Calculated properties

EAM (force field) predicts that cubic Ag3Pt [Pm-3m] has a ΔE_mix vs. Fm-3m Pt and Fm-3m Ag of 239.8 meV per atom.